Calculated properties

silicon carbide [P63mc, hexagonal], substitutional Nb on the Si site at a pure-edge threading dislocation (b = a), 4H form, slip vector 1/3⟨11-20⟩ on (1-100), line sense along [0001], best core structure found by energy, defect repeat distance along the line 10.1 Å
functional: r2SCAN
shortest interatomic distance to Nb at the core in charge state 0: 1.93 Å
Löwdin charge on Nb at the dislocation core in charge state 0: 1.07 e
Hirshfeld μ(Nb), core site, charge state 0: 0.16 Bohr magnetons
lowest-energy site to core center distance (q = 0): 0.8 Å
Voronoi excess volume, before segregation, of its most favourable core site at charge 0: 36.3 %